Relaxed structures from a DFT study of H2 adsorbed on Al-terminated RuAl(100) precovered with 3.7 N(CH3)2 per nm²

They can include metastable forms and reference structures, such as a clean host or a free molecule. Learned potentials proposed many of the starting structures, and made any amorphous part.

A slab (Al48C8H26N4Ru36), relaxed in rev-vdW-DF2 with the first 48 atoms held:
122
Lattice="10.7907 0 0 -4.1503 9.9606 0 0 0 27.5" pbc="T T F"
Al 0 0 6
Al 4.15 0.83 6
Al 8.3 1.66 6
Al 1.66 2.49 6
Al 5.81 3.32 6
Al -0.83 4.15 6
Al 3.32 4.98 6
Al 7.471 5.81 6
Al 0.83 6.64 6
Al 4.98 7.471 6
Al -1.66 8.3 6
Al 2.49 9.131 6
Ru 2.075 0.415 7.496
Ru 6.225 1.245 7.496
Ru -0.415 2.075 7.496
Ru 3.735 2.905 7.496
Ru 7.886 3.735 7.496
Ru 1.245 4.565 7.496
Ru 5.395 5.395 7.496
Ru -1.245 6.225 7.496
Ru 2.905 7.056 7.496
Ru 7.055 7.886 7.496
Ru 0.415 8.716 7.496
Ru 4.565 9.546 7.496
Al 0 0 8.993
Al 4.15 0.83 8.993
Al 8.3 1.66 8.993
Al 1.66 2.49 8.993
Al 5.81 3.32 8.993
Al -0.83 4.15 8.993
Al 3.32 4.98 8.993
Al 7.471 5.81 8.993
Al 0.83 6.64 8.993
Al 4.98 7.471 8.993
Al -1.66 8.3 8.993
Al 2.49 9.131 8.993
Ru 2.075 0.415 10.489
Ru 6.225 1.245 10.489
Ru -0.415 2.075 10.489
Ru 3.735 2.905 10.489
Ru 7.886 3.735 10.489
Ru 1.245 4.565 10.489
Ru 5.395 5.395 10.489
Ru -1.245 6.225 10.489
Ru 2.905 7.056 10.489
Ru 7.055 7.886 10.489
Ru 0.415 8.716 10.489
Ru 4.565 9.546 10.489
Al 10.747 0.028 11.956
Al 4.186 0.807 11.978
Al 8.299 1.659 12.049
Al 1.622 2.516 11.979
Al 5.853 3.29 11.956
Al -0.83 4.15 12.002
Al 3.278 5.01 11.956
Al 7.509 5.785 11.979
Al 0.831 6.642 12.049
Al 4.945 7.494 11.978
Al -1.616 8.273 11.956
Al 2.49 9.131 12.002
Ru 2.076 0.422 13.406
Ru 3.729 2.902 13.406
Ru 5.402 5.399 13.406
Ru 7.055 7.878 13.406
Ru 6.209 1.231 13.591
Ru -0.403 2.084 13.588
Ru 7.889 3.75 13.589
Ru 1.241 4.55 13.588
Ru -1.258 6.216 13.588
Ru 2.921 7.069 13.59
Ru 0.421 8.736 13.591
Ru 4.559 9.525 13.59
Al 5.775 3.339 14.71
Al 3.356 4.961 14.71
Al -1.692 8.326 14.71
Al -4.119 9.935 14.71
Al 4.041 0.903 14.941
Al 1.767 2.418 14.946
Al -0.83 4.15 14.855
Al 7.363 5.882 14.947
Al 5.089 7.397 14.941
Al 2.49 9.13 14.878
Al 8.291 1.645 15.054
Al 0.84 6.656 15.054
N 2.908 1.658 16.547
N 6.221 6.643 16.547
H 4.055 3.4 16.837
H 5.073 4.902 16.837
H -3.417 8.381 16.837
H -2.393 9.88 16.837
N 8.244 1.574 16.927
N 0.887 6.726 16.927
H 9.985 0.418 17.135
H 6.497 2.723 17.134
H 2.63 5.573 17.133
H -0.852 7.886 17.136
H 2.285 8.81 17.333
H 2.712 9.45 17.33
C 2.268 0.682 17.437
C 3.557 2.629 17.437
C 5.571 5.673 17.437
C 6.861 7.619 17.437
C 9.342 1.094 17.724
C 7.371 2.397 17.724
C 1.758 5.901 17.724
C -0.209 7.21 17.725
H 3.011 0.175 18.081
H 1.519 1.164 18.092
H -0.797 1.915 18.108
H 4.316 2.144 18.079
H 2.82 3.127 18.094
H 7.87 3.318 18.108
H 1.256 4.98 18.107
H 6.307 5.175 18.095
H 4.811 6.158 18.077
H -0.863 6.391 18.111
H 7.608 7.136 18.094
H 6.118 8.127 18.079
H 8.992 0.521 18.612
H 6.981 1.85 18.611
H 2.149 6.446 18.611
H 0.144 7.783 18.611

A slab (Al48C8H26N4Ru36), relaxed in rev-vdW-DF2 with the first 48 atoms held:
122
Lattice="10.7907 0 0 -4.1503 9.9606 0 0 0 27.5" pbc="T T F"
Al 0 0 6
Al 4.15 0.83 6
Al 8.3 1.66 6
Al 1.66 2.49 6
Al 5.81 3.32 6
Al -0.83 4.15 6
Al 3.32 4.98 6
Al 7.471 5.81 6
Al 0.83 6.64 6
Al 4.98 7.471 6
Al -1.66 8.3 6
Al 2.49 9.131 6
Ru 2.075 0.415 7.496
Ru 6.225 1.245 7.496
Ru -0.415 2.075 7.496
Ru 3.735 2.905 7.496
Ru 7.886 3.735 7.496
Ru 1.245 4.565 7.496
Ru 5.395 5.395 7.496
Ru -1.245 6.225 7.496
Ru 2.905 7.056 7.496
Ru 7.055 7.886 7.496
Ru 0.415 8.716 7.496
Ru 4.565 9.546 7.496
Al 0 0 8.993
Al 4.15 0.83 8.993
Al 8.3 1.66 8.993
Al 1.66 2.49 8.993
Al 5.81 3.32 8.993
Al -0.83 4.15 8.993
Al 3.32 4.98 8.993
Al 7.471 5.81 8.993
Al 0.83 6.64 8.993
Al 4.98 7.471 8.993
Al -1.66 8.3 8.993
Al 2.49 9.131 8.993
Ru 2.075 0.415 10.489
Ru 6.225 1.245 10.489
Ru -0.415 2.075 10.489
Ru 3.735 2.905 10.489
Ru 7.886 3.735 10.489
Ru 1.245 4.565 10.489
Ru 5.395 5.395 10.489
Ru -1.245 6.225 10.489
Ru 2.905 7.056 10.489
Ru 7.055 7.886 10.489
Ru 0.415 8.716 10.489
Ru 4.565 9.546 10.489
Al 1.61 2.499 11.949
Al 10.759 0.037 11.987
Al 4.205 0.785 11.969
Al 8.303 1.668 12.02
Al 5.862 3.306 11.99
Al -0.84 4.145 12.03
Al 3.318 5.003 11.958
Al 7.497 5.763 11.955
Al 0.839 6.656 11.995
Al 4.923 7.5 11.965
Al -1.638 8.309 11.959
Al 2.477 9.118 12.025
Ru 2.078 0.424 13.415
Ru 3.745 2.893 13.402
Ru 5.398 5.401 13.419
Ru 7.048 7.887 13.407
Ru 1.287 4.575 13.484
Ru -1.255 6.275 13.49
Ru 6.255 1.28 13.6
Ru -0.452 2.086 13.639
Ru 2.864 6.983 13.647
Ru 0.363 8.651 13.649
Ru 4.58 9.579 13.576
Ru 7.91 3.697 13.668
Al 4.141 0.839 14.722
Al 1.679 2.491 14.694
Al 7.461 5.827 14.704
Al 4.992 7.468 14.713
Al 2.482 9.118 14.795
Al 5.735 3.403 14.937
Al 3.453 4.857 14.935
Al -1.823 8.409 14.948
Al -4.073 9.922 14.927
Al -0.744 4.275 14.961
Al 0.751 6.523 15.01
Al 8.318 1.621 15.151
N 4.627 4.085 16.558
N 0.019 5.426 16.599
N -3.019 9.208 16.552
H 2.228 1.03 16.815
H 5.566 5.949 16.828
H 3.719 2.199 16.855
H 1.75 4.243 16.873
H -1.756 6.544 16.865
H 6.642 7.455 16.857
N 8.389 1.437 17.014
H 3.321 9.503 17.141
H 9.421 3.237 17.316
C 1.719 0.273 17.425
C 4.155 3.015 17.447
C 5.217 5.104 17.435
C 7.033 8.299 17.439
C 1.022 4.806 17.478
C -0.954 6.099 17.473
C 7.656 0.445 17.756
C 8.817 2.508 17.879
H 6.181 8.813 17.923
H 0.94 0.784 18.022
H 4.99 2.593 18.038
H 6.081 4.708 18.004
H 6.663 0.803 18.12
H 1.573 5.566 18.064
H -0.48 6.906 18.063
H -1.69 9.798 18.123
H 3.388 3.373 18.159
H 0.555 4.1 18.19
H -1.42 5.389 18.182
H 4.475 5.487 18.16
H -3.108 7.892 18.236
H 7.968 3.07 18.337
H 8.216 0.102 18.653
H 9.44 2.136 18.723
H 1.504 8.521 18.945
H 1.568 8.137 19.588

A slab (Al48C8H26N4Ru36), relaxed in rev-vdW-DF2 with the first 48 atoms held:
122
Lattice="10.7907 0 0 -4.1503 9.9606 0 0 0 27.5" pbc="T T F"
Al 0 0 6
Al 4.15 0.83 6
Al 8.3 1.66 6
Al 1.66 2.49 6
Al 5.81 3.32 6
Al -0.83 4.15 6
Al 3.32 4.98 6
Al 7.471 5.81 6
Al 0.83 6.64 6
Al 4.98 7.471 6
Al -1.66 8.3 6
Al 2.49 9.131 6
Ru 2.075 0.415 7.496
Ru 6.225 1.245 7.496
Ru -0.415 2.075 7.496
Ru 3.735 2.905 7.496
Ru 7.886 3.735 7.496
Ru 1.245 4.565 7.496
Ru 5.395 5.395 7.496
Ru -1.245 6.225 7.496
Ru 2.905 7.056 7.496
Ru 7.055 7.886 7.496
Ru 0.415 8.716 7.496
Ru 4.565 9.546 7.496
Al 0 0 8.993
Al 4.15 0.83 8.993
Al 8.3 1.66 8.993
Al 1.66 2.49 8.993
Al 5.81 3.32 8.993
Al -0.83 4.15 8.993
Al 3.32 4.98 8.993
Al 7.471 5.81 8.993
Al 0.83 6.64 8.993
Al 4.98 7.471 8.993
Al -1.66 8.3 8.993
Al 2.49 9.131 8.993
Ru 2.075 0.415 10.489
Ru 6.225 1.245 10.489
Ru -0.415 2.075 10.489
Ru 3.735 2.905 10.489
Ru 7.886 3.735 10.489
Ru 1.245 4.565 10.489
Ru 5.395 5.395 10.489
Ru -1.245 6.225 10.489
Ru 2.905 7.056 10.489
Ru 7.055 7.886 10.489
Ru 0.415 8.716 10.489
Ru 4.565 9.546 10.489
Al 3.332 4.981 11.949
Al 4.154 0.804 11.985
Al 8.296 1.691 11.952
Al 1.647 2.467 11.956
Al 5.832 3.334 12.006
Al -0.865 4.163 11.995
Al 7.454 5.811 12.003
Al 0.797 6.673 11.974
Al 5.02 7.437 11.994
Al -1.65 8.303 12.037
Al 2.457 9.119 11.972
Al -4.101 9.958 11.977
Ru 3.733 2.902 13.427
Ru 2.904 7.053 13.425
Ru 4.576 9.543 13.412
Ru 6.237 1.196 13.491
Ru -0.421 2.103 13.503
Ru 1.202 4.562 13.488
Ru -1.258 6.236 13.541
Ru 2.145 0.396 13.588
Ru 7.865 3.734 13.585
Ru 5.379 5.387 13.633
Ru 7.055 7.889 13.607
Ru 0.431 8.779 13.684
Al 0.005 0.038 14.742
Al 8.302 1.63 14.721
Al 1.666 2.491 14.736
Al 3.264 4.97 14.718
Al 0.844 6.647 14.74
Al 7.473 5.799 14.835
Al 5.744 3.221 14.947
Al 4.89 7.532 14.933
Al 2.631 9.038 14.948
Al 4.231 0.979 15.002
Al -0.852 4.169 15.033
Al -1.662 8.283 15.116
N 4.963 2.159 16.579
N 3.825 8.267 16.557
H 3.201 3.329 16.84
H 2.655 6.515 16.849
H 9.165 0.048 16.868
H 6.709 1.008 16.904
N -0.811 4.21 16.9
N -1.715 8.227 16.987
H 0.368 5.944 17.092
H 7.256 7.175 17.138
H 8.653 2.604 17.161
H 0.122 9.218 17.224
C 3.989 2.85 17.444
C 3.201 7.267 17.442
C 4.553 9.191 17.446
C 5.955 1.558 17.487
H 1.244 0.289 17.593
C 0.123 5.014 17.644
C 9.402 3.183 17.73
C -2.666 7.459 17.759
C -0.648 8.713 17.831
H 1.088 4.497 17.863
H 4.479 3.638 18.048
H 3.962 6.735 18.045
H 5.358 8.67 17.995
H 0.93 0.761 18.098
H 3.499 2.143 18.138
H 6.474 2.332 18.081
H -0.639 2.457 18.119
H 2.483 7.738 18.138
H 5.481 0.853 18.194
H -2.23 6.526 18.175
H 3.878 9.644 18.195
H -0.139 7.897 18.389
H 8.88 3.61 18.614
H -0.297 5.334 18.62
H -3.064 8.041 18.619
H -1.011 9.434 18.598

A slab (Al48C8H26N4Ru36), relaxed in rev-vdW-DF2 with the first 48 atoms held:
122
Lattice="10.7907 0 0 -4.1503 9.9606 0 0 0 27.5" pbc="T T F"
Al 0 0 6
Al 4.15 0.83 6
Al 8.3 1.66 6
Al 1.66 2.49 6
Al 5.81 3.32 6
Al -0.83 4.15 6
Al 3.32 4.98 6
Al 7.471 5.81 6
Al 0.83 6.64 6
Al 4.98 7.471 6
Al -1.66 8.3 6
Al 2.49 9.131 6
Ru 2.075 0.415 7.496
Ru 6.225 1.245 7.496
Ru -0.415 2.075 7.496
Ru 3.735 2.905 7.496
Ru 7.886 3.735 7.496
Ru 1.245 4.565 7.496
Ru 5.395 5.395 7.496
Ru -1.245 6.225 7.496
Ru 2.905 7.056 7.496
Ru 7.055 7.886 7.496
Ru 0.415 8.716 7.496
Ru 4.565 9.546 7.496
Al 0 0 8.993
Al 4.15 0.83 8.993
Al 8.3 1.66 8.993
Al 1.66 2.49 8.993
Al 5.81 3.32 8.993
Al -0.83 4.15 8.993
Al 3.32 4.98 8.993
Al 7.471 5.81 8.993
Al 0.83 6.64 8.993
Al 4.98 7.471 8.993
Al -1.66 8.3 8.993
Al 2.49 9.131 8.993
Ru 2.075 0.415 10.489
Ru 6.225 1.245 10.489
Ru -0.415 2.075 10.489
Ru 3.735 2.905 10.489
Ru 7.886 3.735 10.489
Ru 1.245 4.565 10.489
Ru 5.395 5.395 10.489
Ru -1.245 6.225 10.489
Ru 2.905 7.056 10.489
Ru 7.055 7.886 10.489
Ru 0.415 8.716 10.489
Ru 4.565 9.546 10.489
Al 1.636 2.524 11.945
Al 7.511 5.8 11.942
Al 4.213 0.805 11.969
Al 8.293 1.642 11.999
Al 5.813 3.287 11.964
Al -0.823 4.157 12.026
Al 3.271 5.003 11.989
Al 0.829 6.633 12.004
Al 4.929 7.522 11.972
Al -1.622 8.268 11.984
Al 6.605 9.951 11.967
Al 2.504 9.148 12.067
Ru 2.084 0.408 13.405
Ru 3.736 2.902 13.419
Ru 5.381 5.404 13.399
Ru 7.055 7.882 13.412
Ru -0.407 2.021 13.49
Ru 7.837 3.722 13.483
Ru 1.239 4.56 13.623
Ru -1.246 6.219 13.617
Ru 2.898 7.053 13.597
Ru 0.416 8.706 13.582
Ru 6.285 1.294 13.663
Ru 4.579 9.616 13.685
Al 4.151 0.846 14.723
Al 1.678 2.448 14.702
Al 7.426 5.809 14.693
Al 5.005 7.472 14.727
Al 5.678 3.426 14.938
Al -0.896 4.053 14.937
Al 3.402 4.913 14.93
Al 0.825 6.635 14.852
Al -1.741 8.355 14.918
Al -4.008 9.854 14.946
Al 8.396 1.81 15.027
Al 2.465 9.144 15.108
N 9.19 2.999 16.588
N 4.496 4.224 16.557
N -2.79 9.058 16.555
H 3.506 2.387 16.826
H 6.905 7.277 16.82
H 2.501 0.844 16.853
H 0.149 1.843 16.86
H 7.455 4.178 16.858
H 5.446 6.088 16.852
N 2.314 9.133 16.979
H 0.873 7.6 17.127
H 7.775 0.786 17.276
C 2.092 0.012 17.441
C 3.887 3.217 17.434
C 4.986 5.285 17.445
C 7.402 8.043 17.43
C -0.586 2.395 17.465
C 8.243 3.705 17.464
C 1.658 8.099 17.732
C 3.181 9.903 17.833
H -1.216 9.464 17.948
H -0.043 3.165 18.046
H 3.043 3.635 18.016
H 8.748 4.497 18.049
H 4.158 5.732 18.029
H -2.621 7.539 18.049
H 4.626 2.804 18.148
H 2.349 7.301 18.096
H 6.648 8.484 18.11
H 1.434 0.436 18.222
H 9.75 1.686 18.183
H 7.757 3.011 18.177
H 5.74 4.911 18.163
H 4.031 9.31 18.252
H 1.143 8.505 18.631
H 6.783 0.371 18.702
H 0.533 5.669 19.057
H 0.109 5.622 19.676

A slab (Al48C8H26N4Ru36), relaxed in rev-vdW-DF2 with the first 48 atoms held:
122
Lattice="10.7907 0 0 -4.1503 9.9606 0 0 0 27.5" pbc="T T F"
Al 0 0 6
Al 4.15 0.83 6
Al 8.3 1.66 6
Al 1.66 2.49 6
Al 5.81 3.32 6
Al -0.83 4.15 6
Al 3.32 4.98 6
Al 7.471 5.81 6
Al 0.83 6.64 6
Al 4.98 7.471 6
Al -1.66 8.3 6
Al 2.49 9.131 6
Ru 2.075 0.415 7.496
Ru 6.225 1.245 7.496
Ru -0.415 2.075 7.496
Ru 3.735 2.905 7.496
Ru 7.886 3.735 7.496
Ru 1.245 4.565 7.496
Ru 5.395 5.395 7.496
Ru -1.245 6.225 7.496
Ru 2.905 7.056 7.496
Ru 7.055 7.886 7.496
Ru 0.415 8.716 7.496
Ru 4.565 9.546 7.496
Al 0 0 8.993
Al 4.15 0.83 8.993
Al 8.3 1.66 8.993
Al 1.66 2.49 8.993
Al 5.81 3.32 8.993
Al -0.83 4.15 8.993
Al 3.32 4.98 8.993
Al 7.471 5.81 8.993
Al 0.83 6.64 8.993
Al 4.98 7.471 8.993
Al -1.66 8.3 8.993
Al 2.49 9.131 8.993
Ru 2.075 0.415 10.489
Ru 6.225 1.245 10.489
Ru -0.415 2.075 10.489
Ru 3.735 2.905 10.489
Ru 7.886 3.735 10.489
Ru 1.245 4.565 10.489
Ru 5.395 5.395 10.489
Ru -1.245 6.225 10.489
Ru 2.905 7.056 10.489
Ru 7.055 7.886 10.489
Ru 0.415 8.716 10.489
Ru 4.565 9.546 10.489
Al 1.61 2.499 11.949
Al 10.759 0.037 11.987
Al 4.205 0.786 11.969
Al 8.303 1.668 12.02
Al 5.862 3.306 11.99
Al -0.84 4.145 12.03
Al 3.318 5.003 11.958
Al 7.497 5.763 11.955
Al 0.839 6.656 11.995
Al 4.923 7.5 11.964
Al -1.638 8.309 11.959
Al 2.477 9.118 12.025
Ru 2.078 0.424 13.415
Ru 3.745 2.893 13.402
Ru 5.398 5.401 13.419
Ru 7.047 7.887 13.407
Ru 1.287 4.576 13.484
Ru -1.255 6.274 13.49
Ru 6.256 1.28 13.601
Ru -0.452 2.086 13.639
Ru 2.864 6.983 13.647
Ru 0.363 8.651 13.649
Ru 4.579 9.578 13.575
Ru 7.91 3.697 13.668
Al 4.141 0.839 14.722
Al 1.679 2.492 14.694
Al 7.461 5.827 14.704
Al 4.991 7.467 14.713
Al 2.482 9.118 14.795
Al 5.734 3.402 14.937
Al 3.453 4.858 14.935
Al -1.823 8.409 14.947
Al -4.073 9.923 14.927
Al -0.743 4.275 14.961
Al 0.75 6.524 15.01
Al 8.319 1.619 15.151
N 4.628 4.085 16.558
N 0.018 5.428 16.599
N -3.019 9.208 16.551
H 2.233 1.027 16.814
H 5.578 5.943 16.827
H 3.712 2.203 16.855
H 1.756 4.255 16.875
H -1.76 6.541 16.864
H 6.635 7.459 16.856
N 8.395 1.431 17.014
H 3.29 9.514 17.144
H -1.328 3.21 17.315
C 1.721 0.272 17.425
C 4.152 3.017 17.448
C 5.222 5.102 17.434
C 7.031 8.302 17.439
C 1.025 4.815 17.479
C -0.957 6.098 17.472
C 7.642 0.454 17.757
C 8.84 2.496 17.877
H 6.181 8.819 17.923
H 0.942 0.786 18.02
H 4.986 2.591 18.038
H 6.082 4.701 18.006
H 6.657 0.832 18.119
H 1.572 5.58 18.062
H -0.485 6.906 18.062
H -1.691 9.795 18.124
H 3.387 3.379 18.16
H 0.562 4.109 18.194
H -1.422 5.386 18.18
H 4.481 5.492 18.158
H -3.112 7.891 18.235
H 8 3.077 18.33
H 8.195 0.103 18.656
H 9.451 2.115 18.725
H 1.241 8.778 18.998
H 1.221 8.384 19.638

A slab (Al48C8H24N4Ru36), relaxed in rev-vdW-DF2 with the first 48 atoms held:
120
Lattice="10.7907 0 0 -4.1503 9.9606 0 0 0 27.5" pbc="T T F"
Al 0 0 6
Al 4.15 0.83 6
Al 8.3 1.66 6
Al 1.66 2.49 6
Al 5.81 3.32 6
Al -0.83 4.15 6
Al 3.32 4.98 6
Al 7.471 5.81 6
Al 0.83 6.64 6
Al 4.98 7.471 6
Al -1.66 8.3 6
Al 2.49 9.131 6
Ru 2.075 0.415 7.496
Ru 6.225 1.245 7.496
Ru -0.415 2.075 7.496
Ru 3.735 2.905 7.496
Ru 7.886 3.735 7.496
Ru 1.245 4.565 7.496
Ru 5.395 5.395 7.496
Ru -1.245 6.225 7.496
Ru 2.905 7.056 7.496
Ru 7.055 7.886 7.496
Ru 0.415 8.716 7.496
Ru 4.565 9.546 7.496
Al 0 0 8.993
Al 4.15 0.83 8.993
Al 8.3 1.66 8.993
Al 1.66 2.49 8.993
Al 5.81 3.32 8.993
Al -0.83 4.15 8.993
Al 3.32 4.98 8.993
Al 7.471 5.81 8.993
Al 0.83 6.64 8.993
Al 4.98 7.471 8.993
Al -1.66 8.3 8.993
Al 2.49 9.131 8.993
Ru 2.075 0.415 10.489
Ru 6.225 1.245 10.489
Ru -0.415 2.075 10.489
Ru 3.735 2.905 10.489
Ru 7.886 3.735 10.489
Ru 1.245 4.565 10.489
Ru 5.395 5.395 10.489
Ru -1.245 6.225 10.489
Ru 2.905 7.056 10.489
Ru 7.055 7.886 10.489
Ru 0.415 8.716 10.489
Ru 4.565 9.546 10.489
Al 1.61 2.499 11.949
Al 10.759 0.038 11.987
Al 4.205 0.785 11.969
Al 8.303 1.668 12.02
Al 5.862 3.306 11.99
Al -0.84 4.145 12.03
Al 3.318 5.004 11.958
Al 7.498 5.763 11.955
Al 0.839 6.656 11.995
Al 4.923 7.5 11.965
Al -1.638 8.309 11.958
Al 2.478 9.118 12.025
Ru 2.077 0.424 13.415
Ru 3.745 2.892 13.401
Ru 5.399 5.402 13.419
Ru 7.048 7.887 13.407
Ru 1.287 4.575 13.484
Ru -1.255 6.275 13.492
Ru 6.255 1.28 13.6
Ru -0.453 2.087 13.642
Ru 2.865 6.983 13.646
Ru 0.363 8.651 13.648
Ru 4.579 9.579 13.578
Ru 7.911 3.696 13.669
Al 4.14 0.839 14.721
Al 1.679 2.491 14.694
Al 7.461 5.827 14.704
Al 4.992 7.467 14.713
Al 2.481 9.118 14.795
Al 5.735 3.403 14.936
Al 3.453 4.856 14.933
Al -1.822 8.41 14.947
Al -4.073 9.921 14.927
Al -0.744 4.277 14.963
Al 0.754 6.523 15.009
Al 8.314 1.621 15.154
N 4.628 4.083 16.557
N 0.026 5.43 16.601
N -3.018 9.209 16.551
H 2.217 1.039 16.814
H 5.557 5.953 16.829
H 3.726 2.194 16.853
H 1.754 4.241 16.872
H -1.736 6.565 16.874
H 6.655 7.447 16.858
N 8.372 1.442 17.018
H 3.325 9.496 17.141
H 9.379 3.258 17.319
C 1.715 0.276 17.424
C 4.16 3.011 17.446
C 5.217 5.103 17.434
C 7.039 8.296 17.439
C 1.028 4.806 17.477
C -0.935 6.114 17.479
C 7.662 0.434 17.763
C 8.8 2.511 17.886
H 6.183 8.804 17.922
H 0.934 0.781 18.024
H 4.997 2.591 18.035
H 6.086 4.71 17.998
H 6.673 0.777 18.149
H 1.583 5.565 18.063
H -0.447 6.92 18.062
H -1.689 9.806 18.12
H 3.392 3.366 18.158
H 0.56 4.102 18.191
H -1.402 5.412 18.194
H 4.476 5.479 18.165
H -3.1 7.895 18.238
H 7.951 3.052 18.369
H 8.244 0.088 18.645
H 9.447 2.142 18.712
